Si2CN4 in Aea2, substitutional rhenium on the silicon site (Re_{Si}) | r2SCAN (remark: the spin is unsure) | local moment on the Re atom (charge +1, in its PAW sphere): 1.46 μB | local moment on the Re atom (charge 0, in its PAW sphere): 0.74 μB | local moment on the Re atom (charge -2, in its PAW sphere): 0.76 μB